Calculated properties

Crystal & Space group & Case & Functional & Remark & Relaxation volume of the defect with charge 0 [Å³] & Strain derivative of the formation energy in charge state 0 under tensile biaxial strain in the (001) plane [meV/%] & Strain derivative of the defect formation energy under uniaxial tension along [110], charge state 0 [meV/%] \\
\hline
3C-SiC & F-43m & Au on Si's site, in its lowest form at each charge & HSE06 & the spin is unsure; not checked against measurements & 8.6 & -165 & -87 \\